Calculated properties

Si vacancy with N in place of C beside it near the interface of nitrided SiO2 on the polar faces of 4H-SiC, d = 3.2 Å into 4H-SiC, interface 1, 4H-SiC (0001) (Si face)/nitrided SiO2 | TASK (remark: one site in one model; shallow levels aren't counted; the defect moves or rebonds away from this site; includes a wider rearrangement of the stack; its rebonding leaves an atom further out short of a bond; a broken-symmetry spin state) | favoured charge state with the Fermi energy at the 4H-SiC VBM: 3 e | stable charge q for a Fermi energy at the 4H-SiC conduction-band edge: -3 e